Computed values

orthorhombic ordered HfGe0.5Si1.5 in Pmmn, orthorhombic; r2SCAN meta-GGA; bulk modulus B_0: 132 GPa